Relaxed structures from a DFT study of Al(CH3) adsorbed on Al/Rh-terminated RhAl(110) precovered with 5.9 P per nm²

They can include metastable forms and reference structures, such as a clean host or a free molecule. Learned potentials proposed many of the starting structures, and made any amorphous part.

A slab (Al33CH3P6Rh32), relaxed in rev-vdW-DF2 with the first 32 atoms held:
75
Lattice="10.3569 0 0 -3.4523 9.7646 0 0 0 25" pbc="T T F"
Rh 0.863 1.221 6
Al 3.452 1.221 6
Rh 6.042 1.221 6
Al 8.631 1.221 6
Al 0 3.662 6
Rh 2.589 3.662 6
Al 5.178 3.662 6
Rh 7.768 3.662 6
Rh -0.863 6.103 6
Al 1.726 6.103 6
Rh 4.315 6.103 6
Al 6.905 6.103 6
Al -1.726 8.544 6
Rh 0.863 8.544 6
Al 3.452 8.544 6
Rh 6.042 8.544 6
Al 0 0 8.114
Rh 2.589 0 8.114
Al 5.178 0 8.114
Rh 7.768 0 8.114
Rh -0.863 2.441 8.114
Al 1.726 2.441 8.114
Rh 4.315 2.441 8.114
Al 6.905 2.441 8.114
Al -1.726 4.882 8.114
Rh 0.863 4.882 8.114
Al 3.452 4.882 8.114
Rh 6.042 4.882 8.114
Rh -2.589 7.324 8.114
Al 0 7.324 8.114
Rh 2.589 7.324 8.114
Al 5.179 7.324 8.114
Rh 0.863 1.219 10.22
Rh 6.031 1.233 10.213
Rh 7.764 3.645 10.202
Al -0.001 3.663 10.243
Rh 2.591 3.662 10.22
Rh -0.848 6.112 10.202
Rh 4.306 6.073 10.165
Al 6.935 6.081 10.236
Rh 0.848 8.55 10.213
Al 3.435 8.556 10.235
Rh 6.067 8.563 10.165
Al 3.444 1.226 10.266
Al 8.622 1.213 10.261
Al 5.182 3.661 10.259
Al 1.73 6.114 10.261
Al -1.725 8.54 10.259
Al 5.192 7.314 12.08
Rh 9.444 2.478 12.31
Rh 0.812 4.916 12.31
Rh 6.118 4.895 12.33
Rh 7.781 7.246 12.329
Rh 2.611 7.389 12.33
Rh 4.261 9.722 12.33
Al 5.165 0.009 12.376
Al 1.729 2.439 12.36
Rh 4.348 2.448 12.358
Al -1.709 4.87 12.428
Rh -0.86 9.73 12.357
Al 6.909 2.418 12.469
Al 3.471 4.952 12.463
Al 0.023 7.327 12.469
Al 6.844 9.724 12.462
P 6.191 6.607 14.095
P 4.2 8.015 14.111
P 0.118 2.202 14.431
P 1.416 4.035 14.431
P 1.328 0.335 14.514
P 3.579 3.515 14.516
Al 3.637 1.087 14.559
H 5.846 0.6 15.807
H 1.361 8.913 15.789
C 4.808 0.245 15.894
H 4.45 0.487 16.907

A slab (Al33CH3P6Rh32), relaxed in rev-vdW-DF2 with the first 32 atoms held:
75
Lattice="10.3569 0 0 -3.4523 9.7646 0 0 0 25" pbc="T T F"
Rh 0.863 1.221 6
Al 3.452 1.221 6
Rh 6.042 1.221 6
Al 8.631 1.221 6
Al 0 3.662 6
Rh 2.589 3.662 6
Al 5.178 3.662 6
Rh 7.768 3.662 6
Rh -0.863 6.103 6
Al 1.726 6.103 6
Rh 4.315 6.103 6
Al 6.905 6.103 6
Al -1.726 8.544 6
Rh 0.863 8.544 6
Al 3.452 8.544 6
Rh 6.042 8.544 6
Al 0 0 8.114
Rh 2.589 0 8.114
Al 5.178 0 8.114
Rh 7.768 0 8.114
Rh -0.863 2.441 8.114
Al 1.726 2.441 8.114
Rh 4.315 2.441 8.114
Al 6.905 2.441 8.114
Al -1.726 4.882 8.114
Rh 0.863 4.882 8.114
Al 3.452 4.882 8.114
Rh 6.042 4.882 8.114
Rh -2.589 7.324 8.114
Al 0 7.324 8.114
Rh 2.589 7.324 8.114
Al 5.179 7.324 8.114
Rh 0.863 1.219 10.22
Rh 6.031 1.233 10.213
Rh 7.764 3.645 10.202
Al -0.001 3.663 10.243
Rh 2.591 3.663 10.22
Rh -0.848 6.112 10.202
Rh 4.306 6.073 10.165
Al 6.935 6.081 10.236
Rh 0.848 8.55 10.213
Al 3.435 8.556 10.235
Rh 6.067 8.563 10.165
Al 3.444 1.226 10.266
Al 8.622 1.213 10.261
Al 5.182 3.662 10.259
Al 1.73 6.114 10.26
Al -1.725 8.54 10.259
Al 5.192 7.314 12.08
Rh 9.445 2.478 12.31
Rh 0.812 4.917 12.31
Rh 6.119 4.895 12.33
Rh 7.781 7.247 12.329
Rh 2.611 7.389 12.33
Rh 4.261 9.722 12.33
Al 5.165 0.009 12.376
Al 1.729 2.439 12.36
Rh 4.349 2.449 12.357
Al -1.709 4.87 12.428
Rh -0.859 9.731 12.357
Al 6.909 2.418 12.469
Al 3.471 4.952 12.462
Al 0.023 7.327 12.469
Al 6.845 9.724 12.463
P 6.192 6.607 14.095
P 4.201 8.015 14.111
P 0.12 2.203 14.431
P 1.416 4.036 14.431
P 1.331 0.336 14.515
P 3.58 3.517 14.515
Al 3.639 1.09 14.559
H 5.846 0.649 15.82
H 1.411 8.929 15.77
C 4.819 0.258 15.892
H 4.444 0.471 16.905

A slab (Al33CH3P6Rh32), relaxed in rev-vdW-DF2 with the first 32 atoms held:
75
Lattice="10.3569 0 0 -3.4523 9.7646 0 0 0 25" pbc="T T F"
Rh 0.863 1.221 6
Al 3.452 1.221 6
Rh 6.042 1.221 6
Al 8.631 1.221 6
Al 0 3.662 6
Rh 2.589 3.662 6
Al 5.178 3.662 6
Rh 7.768 3.662 6
Rh -0.863 6.103 6
Al 1.726 6.103 6
Rh 4.315 6.103 6
Al 6.905 6.103 6
Al -1.726 8.544 6
Rh 0.863 8.544 6
Al 3.452 8.544 6
Rh 6.042 8.544 6
Al 0 0 8.114
Rh 2.589 0 8.114
Al 5.178 0 8.114
Rh 7.768 0 8.114
Rh -0.863 2.441 8.114
Al 1.726 2.441 8.114
Rh 4.315 2.441 8.114
Al 6.905 2.441 8.114
Al -1.726 4.882 8.114
Rh 0.863 4.882 8.114
Al 3.452 4.882 8.114
Rh 6.042 4.882 8.114
Rh -2.589 7.324 8.114
Al 0 7.324 8.114
Rh 2.589 7.324 8.114
Al 5.179 7.324 8.114
Rh 0.849 1.212 10.194
Al 3.457 1.212 10.241
Rh 6.041 1.229 10.219
Rh 7.784 3.642 10.225
Rh 2.589 3.659 10.188
Rh -0.843 6.097 10.233
Al 1.723 6.112 10.248
Rh 4.298 6.098 10.158
Al 6.928 6.085 10.245
Rh 0.846 8.546 10.226
Al 3.442 8.574 10.225
Rh 6.046 8.556 10.165
Al 8.621 1.223 10.292
Al -0.004 3.663 10.262
Al 5.207 3.664 10.252
Al -1.728 8.537 10.277
Al 5.174 7.306 12.135
Al 1.743 2.443 12.239
Rh 4.369 2.432 12.329
Al 3.53 4.875 12.3
Rh 6.115 4.904 12.337
Rh 2.583 7.344 12.346
Al 5.165 0.001 12.427
Rh 2.614 0.061 12.367
Rh -0.82 2.506 12.409
Al -1.693 4.884 12.437
Rh 0.914 4.929 12.371
Rh 7.733 7.247 12.35
Al -0.053 7.361 12.428
Rh 4.245 9.704 12.359
Al 6.871 9.712 12.352
Al 6.937 2.43 12.467
P 6.207 6.552 14.166
P 4.219 8.014 14.218
P 2.186 1.185 14.437
P 0.354 2.617 14.459
P 1.849 4.34 14.529
P 3.649 2.881 14.55
Al 1.983 6.802 14.649
H -0.134 7.213 16.035
H 0.897 8.668 16.023
C 0.907 7.569 16.096
H 1.309 7.29 17.081
